Simulation summary

According to DFT-LDA, WS3 (P6/mmm) (remark: doubtful) has a ΔE relative to P4/nmm of -18.74 meV atom⁻¹.